Calculated properties

Task: estimate the ωB97X-D3(BJ) result for the gas-phase ligand-exchange reaction RhCl₃ + Ga(CH₃)₃ → Rh(CH₃)Cl₂ + Ga(CH₃)₂Cl.
Answer: length of the newly formed Rh–C bond in the first product 2.01 angstrom, Mayer bond order of the new Rh-C bond in the first product 1.04, Hirshfeld charge of Rh in the first product 0.47 e, length of the new gallium–chlorine bond in the second reaction product 2.17 angstrom, Mayer's bond order for the new gallium-chlorine bond in the second-listed product 1.04 and Hirshfeld atomic charge of Ga in the second reaction product 0.53 e

Task: estimate the ωB97X-D3(BJ) result for the transition state of the gas-phase protolysis Rh(C2H4)2Cp + CH3CH2OH → Rh(CH3CH2O)(C2H4)2 + CpH (via the spin-singlet route).
Answer: d(Rh–C) of the breaking bond 2.39 angstrom, MBO of the breaking Rh–C bond 0.64, d(H–O) of the breaking bond 1.44 angstrom, MBO of the breaking H–O bond 0.22, incipient Rh–O bond distance 2.03 angstrom and Mayer bond order (MBO) of the Rh–O bond being formed 0.46

Task: estimate the ωB97X-D3(BJ) result for the gas-phase EtCp protonolysis (EtCp)Rh(CO)2 + N₂H₄ → Rh(NH₂NH)(CO)₂ + EtCpH (EtCpH: 1-ethylcyclopentadiene).
Answer: length of the reacting Rh–C bond in the first reactant 2.22 angstrom, first-reactant Mayer bond order for the Rh–C bond that undergoes reaction 1.67, q_Hirshfeld(Rh) in the first reactant 0.21 e, H–N interatomic distance for the bond undergoing reaction in the second reactant 1.02 angstrom and Mayer bond order of the second reactant's reacting hydrogen–nitrogen bond 0.99